Simulation summary

NiAs-type CuSn (P63/mmc); RPBE + Boltzmann transport (remark: the same calculation in r2SCAN missed its lab check); a-axis phonon-limited resistivity at 673 K 14.9 μΩ cm; electrical resistivity due to phonon scattering at 673 K, current along c 20.2 μΩ cm; average electrical resistivity over crystal directions at 673 K, phonon scattering only 16.3 μΩ cm
In3Pd2 (P-3m1, #164); RPBE + Boltzmann transport (remark: the same calculation in r2SCAN missed its lab check); a-axis phonon-limited resistivity at 673 K 26.1 μΩ cm; electrical resistivity due to phonon scattering at 673 K, current along c 41.3 μΩ cm; average electrical resistivity over crystal directions at 673 K, phonon scattering only 29.8 μΩ cm
L10 CdPd; r2SCAN + spin-orbit coupling + Boltzmann transport (remark: the same calculation in r2SCAN missed its lab check); a-axis phonon-limited resistivity at 673 K 10.3 μΩ cm; electrical resistivity due to phonon scattering at 673 K, current along c 5.29 μΩ cm; average electrical resistivity over crystal directions at 673 K, phonon scattering only 7.82 μΩ cm
NiSi (nickel monosilicide) (Pmmn, #59), with b the longer of the a and b axes; r2SCAN + Boltzmann transport (remark: this method missed its lab check); a-axis phonon-limited resistivity at 673 K 28.3 μΩ cm; ρ_ph along the b axis at 673 K 27.0 μΩ cm; electrical resistivity due to phonon scattering at 673 K, current along c 17.2 μΩ cm; average electrical resistivity over crystal directions at 673 K, phonon scattering only 23.0 μΩ cm
Pd2Si2Y (I4/mmm, #139); RPBE + Boltzmann transport (remark: the same calculation in r2SCAN missed its lab check); a-axis phonon-limited resistivity at 673 K 54.2 μΩ cm; electrical resistivity due to phonon scattering at 673 K, current along c 23.1 μΩ cm; average electrical resistivity over crystal directions at 673 K, phonon scattering only 37.4 μΩ cm
lithium-intercalated graphite (C6Li); PBEsol + Boltzmann transport (remark: the same calculation in r2SCAN missed its lab check); a-axis phonon-limited resistivity at 673 K 12.3 μΩ cm; electrical resistivity due to phonon scattering at 673 K, current along c 79.3 μΩ cm; average electrical resistivity over crystal directions at 673 K, phonon scattering only 17.2 μΩ cm
tetragonal tungsten disilicide (I4/mmm, #139); r2SCAN + Boltzmann transport (remark: this method missed its lab check); a-axis phonon-limited resistivity at 673 K 32.8 μΩ cm; electrical resistivity due to phonon scattering at 673 K, current along c 21.7 μΩ cm; average electrical resistivity over crystal directions at 673 K, phonon scattering only 28.1 μΩ cm
LuNi2Si2 (I4/mmm); r2SCAN + Boltzmann transport (remark: this method missed its lab check); a-axis phonon-limited resistivity at 673 K 45.8 μΩ cm; electrical resistivity due to phonon scattering at 673 K, current along c 25.6 μΩ cm; average electrical resistivity over crystal directions at 673 K, phonon scattering only 36.3 μΩ cm